{"compound": "Zn2SeTe", "space_group": "P2, no. 3", "system": "(100)-plane biaxial strain: +1.2%", "method": "GGA-PBEsol", "energy relative to the unstrained cell [meV/atom]": 2.199, "mean in-plane stress, positive in tension [GPa]": 1.279}
{"compound": "SnSiO4", "space_group": "Pnc2, no. 30", "system": "[001], [010] shear strain component = +1.12%", "method": "MACE-MPA-0 (machine-learned potential)", "energy relative to the unstrained cell [meV/atom]": 0.133, "shear stress [GPa]": 0.379}
{"compound": "magnesium aluminate spinel", "space_group": "Fd-3m, no. 227", "system": "(001)-plane biaxial strain: -0.5%", "method": "rigid-ion Morse (force field)", "energy relative to the unstrained cell [meV/atom]": 0.297, "mean in-plane stress, positive in tension [GPa]": -1.033}
{"compound": "SnCSi2O8", "space_group": "C2, no. 5", "system": "(001)-plane biaxial strain: -2.25%", "method": "PBEsol0", "remark": "doubtful: it includes the strain energy of another functional's geometry", "energy relative to the unstrained cell [meV/atom]": -1.828}